Calculated properties

| crystal | space group | system | theory | remark | result | measured |
|---|---|---|---|---|---|---|
| Bi4Se3SI4 | Pm | - | DFT-LDA | - | atomic volume 30.7 Å3/atom | - |
| Na6SbBi | P-6m2 | neutral Li at an interstitial site (Li_i), supercell size: 24 atoms | DFT (PBE) | - | greatest distance moved by any host atom 3.027 Å | - |
| BiS2 (bismuth disulfide) | C2/m | (001) surface, film 4.4 angstroms in thickness | r2SCAN meta-GGA | - | electron affinity 3.93 eV | - |
| In4Se3S | P3m1 | I substituting for S, 1 in 4 | PBE+D3(BJ) | doubtful | total spin moment m_s of the cell 0.112 μ_B; largest local magnetic moment (spin contribution) 0.006 μ_B | - |
| LaYRh6B2 | P4/mmm | - | SevenNet-l3i5 (machine-learned potential) | - | K_0 173 GPa | - |
| InAl3As3Sb | Cm | - | DFT-LDA | - | calculated electronic band gap 0.72 eV | - |
| TiNiSi4 | R-3m | (11-20) surface, 7.3 Å film | DFT-LDA | - | work function φ 4.76 eV | - |
| ordered Hf0.5Ti0.5Si2 | F222 | - | MACE-MPA-0 (machine-learned potential) | - | atomic volume 15.2 Å3/atom | - |
| ZrSiC2 | P63mc | ε_biaxial = +1%, strain plane (0001) in the ordered-cell basis | DFT (PBEsol) | - | unit cell dimension a 3.319 Å; lattice parameter c 11.18 Å | - |
| hexagonal nickel antimonide | - | (10-10) surface, film 6.9 angstroms in thickness | DFT (PBE) | - | work function φ 4.62 eV | - |
| MgZnCl4 | C2/m | sheet, 2 layers | PBE+D3(BJ) | - | average nearest-neighbor distance 2.479 Å; thickness t measured between outermost atomic centres 8.657 Å; average interlayer distance d 5.882 Å | - |
| RbMoRuAs2 | I-4m2 | (100) surface, 5.8 Å film | DFT (PBEsol) | - | calculated electronic band gap 0.00 eV | - |
| YSc2InN4 | P4mm | neutral In vacancy, 32-atom cell, from the pure elements | DFT (PBEsol) | doubtful: it includes the strain energy of another functional's geometry | E_form 4.28 eV | - |
| PrFe2GaSb | I4mm | (100) surface, film 4.1 angstroms in thickness | DFT-LDA | doubtful | work function φ 4.28 eV | - |
| wurtzite aluminum antimonide | - | (11-20) surface, film 13.1 angstroms in thickness | HSE06@PBE | - | ionization potential 5.19 eV | AlSb (F-43m): ionisation energy 5.2 eV |
| FeSb3 | Im-3 | - | DFT-LDA | - | electronic DOS in a window of about ±0.4 eV centered on the Fermi energy 0.796 states/eV per atom; spin polarization around the Fermi energy -45.80 %; largest local magnetic moment (spin contribution) 0.748 μ_B | - |